- SrPd$_6$Al$_{12}$ (space group R-3m, No. 166): r2SCAN average Sr Bader charge 1.35 e, average Pd Bader charge -2.88 e, average Al Bader charge 1.33 e